DFT results

r²SCAN+U predicts that MgNiO6Pt2 (#65) (at T = 300 K) has a lattice thermal conductivity within one 100 nm grain (a) of 12 W/(m K), a lattice thermal conductivity within one 100 nm grain (b) of 9.0 W/(m K) and a lattice thermal conductivity within one 100 nm grain (c) of 20 W/(m K).
DFT-r2SCAN gives NaNbSe2 (#194) (at T = 600 K) a lattice thermal conductivity within one 100 nm grain (a) of 4.3 W/(m K), a lattice thermal conductivity within one 100 nm grain (b) of 4.3 W/(m K) and a lattice thermal conductivity within one 100 nm grain (c) of 1.7 W/(m K).